DFT results

## CoPO4 [Cmcm], no spin
r2SCAN results
formation energy: -1.84 eV/atom

## Cs₂Zr₉Ru₁₂Al₅Sb₂ [P4̄m2]
r2SCAN results
formation energy: -0.69 eV/atom

## GaB6 [C2/m]
r2SCAN results
formation energy: 0.07 eV/atom

## ordered Hg₀.₅Cd₁.₅GeS₄ [P4̄]
HSE06+D3 results
formation energy: -0.53 eV/atom

## orthorhombic LaYO₃ [Pnma]
r2SCAN+rVV10 results
formation energy: -3.82 eV/atom

## AlF₂ [Imma]
r2SCAN results
formation energy: -3.25 eV/atom

## TiTaS [Pmmn]
r2SCAN results
formation energy: -1.01 eV/atom

## B₁₁C₁₂N₉ [Pm]
r2SCAN results
formation energy: -0.71 eV/atom

## Ta₂Te₃ [C2/m]
rev-vdW-DF2 results
formation energy: -0.33 eV/atom

## Mg₂MoO₄ [P4₁22]
r2SCAN+U results
formation energy: -2.59 eV/atom

## Mg₂Pt₅ [Ibam]
r2SCAN results
formation energy: -0.50 eV/atom

## K₂Pt₂In [C2/c]
r2SCAN+rVV10 results
formation energy: -0.29 eV/atom

## FeSi-type CoGe
r2SCAN results
formation energy: -0.02 eV/atom

## PbMg3Cd4Zn8Se16 [P-4m2]
HSEsol results
formation energy: -0.86 eV/atom

## KWO3F [P321]
r2SCAN results
formation energy: -2.56 eV/atom

## AlSiAsO₆ [P4₂nm]
r2SCAN results
formation energy: -2.40 eV/atom